First-principles data

compound  space group  system  functional  share of the density of states projected onto magnetic ions at the poorer edge of that gap [%]
FeO2  Ima2  double counting: following, bands: pbesol, kelvin: 600  PBEsol+DMFT at 600 K  0.00
LiAlV2S6  C2  double counting: following, bands: r2scan, kelvin: 600  r2SCAN+DMFT at 600 K  69
barium vanadium sulfide (BaVS3)  Cmcm  double counting: following, bands: r2scan, kelvin: 600  r2SCAN+DMFT at 600 K  0.00
ZnCrO3  P-1  double counting: following, kelvin: 600  PBEsol+DMFT at 600 K  0.00
Ca3ZnCoO6  Cmcm  -  PBEsol+DMFT at 600 K  0.00
Co3B7O13I  R3c  -  PBEsol+DMFT at 600 K  50
MnVO3  Cmcm  -  PBEsol+DMFT at 600 K  82